First-principles data

crystal & symmetry & case & theory & remark & result & experiment \\
\hline
CdHg$_{3}$Zn$_{4}$S$_{8}$ & P3m1 & - & PBEsol & - & harmonic mean of the directional hole effective masses 0.230 m0; Voigt–Reuss–Hill shear modulus 22.58 GPa; Hill Young's modulus E$_{H}$ 60.89 GPa; elastic stiffness coefficient c$_{11}$ 93.37 GPa; elastic stiffness coefficient c$_{12}$ 51.63 GPa & - \\
NaBeP & P$\bar{6}$m2 & - & PBEsol & without LO-TO splitting & highest Γ-point phonon frequency 662 cm-1 & - \\
NbW$_{4}$RuC$_{6}$ & P$\bar{6}$m2 & - & PET-OMat-S (machine-learned potential) & - & Voigt–Reuss–Hill shear modulus 205.0 GPa; Hill Young's modulus E$_{H}$ 512.6 GPa; elastic stiffness coefficient c$_{11}$ 600.6 GPa; elastic stiffness coefficient c$_{12}$ 198.0 GPa; elastic stiffness coefficient c$_{13}$ 167.2 GPa; elastic stiffness coefficient c$_{33}$ 834.4 GPa & - \\
FeSi-type PdAl & - & (001) plane strained biaxially by -1% & r2SCAN & - & lowest Γ-point phonon frequency excluding acoustic modes (imaginary reported as negative) 129.5 cm-1 & - \\
Zr$_{4}$LiCu & Cmmm & - & r2SCAN & without LO-TO splitting & highest Γ-point phonon frequency 410 cm-1 & - \\
AgCu$_{2}$AuSn$_{2}$ & I4mm & - & HISS+SOC & - & near-Fermi-level density of states (DOS, window half-width ≈ 0.2 eV) 0.266 states/eV per atom & - \\
Ta$_{2}$Mo$_{2}$CN & Pm & - & HSE06 & - & near-Fermi-level density of states (DOS, window half-width ≈ 0.2 eV) 0.337 states/eV per atom & - \\
Ga$_{2}$GeSe & I$\bar{4}$2d & - & PBEsol & - & lowest Γ-point phonon frequency excluding acoustic modes (imaginary reported as negative) 62.34 cm-1; average κ$_{L}$ at 300 K 9.190 W/mK; in-plane (⊥ c) lattice thermal conductivity at 300 K 9.355 W/mK; c-axis κ$_{lat}$ at 300 K 8.861 W/mK; direction-averaged lattice contribution to the thermal conductivity at 300 K with every element isotopically pure 9.416 W/mK & - \\
Ba$_{2}$HFCl$_{2}$ & P$\bar{4}$m2 & - & WC & - & conduction-band effective mass 0.57 m0 & - \\
Ba$_{3}$La & Fm$\bar{3}$m & - & PBEsol & - & cell volume per atom 49 A^3/atom & - \\
Ga$_{2}$InNSb$_{2}$ & Cm & - & r2SCAN & - & a 7.011 Å; b 12.09 Å; unit-cell parameter c 4.093 Å; calculated density 6.032 g cm⁻³; average nearest-neighbor distance 2.233 Å; average distance d$_{avg}$ from Sb to the 4 nearest atoms 2.691 Å & - \\
Cd$_{2}$SnO$_{4}$ & C2/m & - & PBEsol & doubtful: two programs disagree under PBEsol & Voigt–Reuss–Hill shear modulus 31.84 GPa; Hill Young's modulus E$_{H}$ 84.51 GPa; polycrystalline Poisson's ratio ν (Hill average) 0.327; longitudinal sound speed in the polycrystalline material 4.141 km/s; transverse acoustic velocity v$_{T}$ in polycrystalline form 2.099 km/s; elastic-constant Debye temperature T$_{D}$ 295.1 K & - \\
Cd$_{2}$GeSiN$_{4}$ & I$\bar{4}$ & - & r2SCAN & - & lowest Γ-point phonon frequency excluding acoustic modes (imaginary reported as negative) 122.6 cm-1; mean high-frequency relative permittivity 5.683; long-wavelength refractive index n$_{∞}$ averaged over polarisation directions 2.384; birefringence n$_{∥}$ − n$_{⊥}$ relative to the optic axis -0.048 & - \\
CrMn$_{2}$Pd & Fm$\bar{3}$m & - & LDA & doubtful; without LO-TO splitting & highest Γ-point phonon frequency 230 cm-1 & - \\
Ca$_{4}$SnPbTe$_{6}$ & C2/m & - & DD-RSH-CAM & - & theoretical bandgap 1.9 eV & - \\
Rb$_{5}$KSOTe & P4mm & - & PBEsol & doubtful & harmonic mean of the directional hole effective masses 2.266 m0 & - \\
Pd$_{3}$Cu & Pm$\bar{3}$m & - & vdW-DF2 & doubtful & ⟨v$_{F}$⟩ 2.766 10⁵ m/s & - \\
LiSb$_{3}$O$_{4}$F$_{2}$ & Amm2 & - & AK13 & - & harmonic mean of the directional hole effective masses 2.349 m0 & - \\
Ta2TiB6 & P6/mmm & - & r2SCAN & - & ΔH$_{f}$ -0.9 eV per atom & - \\
Pb$_{4}$Be$_{2}$S$_{3}$Se$_{3}$ & C2/m & - & WC & - & conduction-band effective mass 0.23 m0 & - \\
CaReF$_{6}$ & R$\bar{3}$ & (11$\bar{2}$0) plane strained biaxially by +2%, remaining dimensions unchanged & HSEsol & - & lowest Γ-point phonon frequency excluding acoustic modes (imaginary reported as negative) 42.33 cm-1 & - \\
Ca$_{2}$SnO$_{4}$ & Pbam & (001) plane strained biaxially by +3%, remaining dimensions unchanged & HSE06 & - & theoretical bandgap 4.3 eV & unstrained Ca2SnO4 (Pbam): band gap 5.05 eV \\
A15 V$_{3}$Si & - & +1.6% [111] uniaxial strain & AM05 & - & near-Fermi-level density of states (DOS, window half-width ≈ 0.2 eV) 1.486 states/eV per atom; E(ε) − E(0) 1.266 meV per atom; uniaxial stress σ (positive in tension) 2.666 GPa & - \\
CaLa$_{3}$Al$_{8}$ & P3m1 & - & PBEsol & - & elastic stiffness coefficient c$_{33}$ 98.47 GPa; elastic stiffness coefficient c$_{44}$ 39.76 GPa; polycrystalline Poisson's ratio ν (Hill average) 0.250; longitudinal sound speed in the polycrystalline material 5.314 km/s; transverse acoustic velocity v$_{T}$ in polycrystalline form 3.068 km/s; elastic-constant Debye temperature T$_{D}$ 363.8 K & - \\
Ta$_{2}$O$_{5}$ & C2/m & (100) plane strained biaxially by -1% & rVV10 & - & theoretical bandgap 3.3 eV & unstrained Ta2O5 (phase not stated): band gap 4.0 eV (approximate) \\
AlInSi$_{2}$O$_{7}$ & C2 & - & PBEsol & - & lowest Γ-point phonon frequency excluding acoustic modes (imaginary reported as negative) 70.80 cm-1; mean high-frequency relative permittivity 3.384; long-wavelength refractive index n$_{∞}$ averaged over polarisation directions 1.839 & - \\
SrFe$_{2}$O$_{6}$ & P$\bar{3}$1m & - & PBEsol+U & not the ground state & magnetic moment per atom 0.7 μ_B/atom & - \\
TaRhNi$_{2}$ & P4/mmm & - & r2SCAN & - & electron-phonon resistivity at 300 K 11 μΩ-cm & - \\
Au$_{4}$Pd$_{3}$ & I4/mmm & - & HSE06 & - & ΔH$_{f}$ -0.1 eV per atom & - \\
GeSi$_{10}$C & P3m1 & - & LAK & - & cell volume per atom 19 A^3/atom & - \\
AgBi$_{3}$O$_{6}$ & P2/m & - & HSE06 & - & conduction-band effective mass 0.95 m0 & - \\
ordered Mg$_{0.5}$Zn$_{0.5}$S & Pna2$_{1}$ & - & r2SCAN & - & first-shell Mg bond distance (max.) 2.455 Å & - \\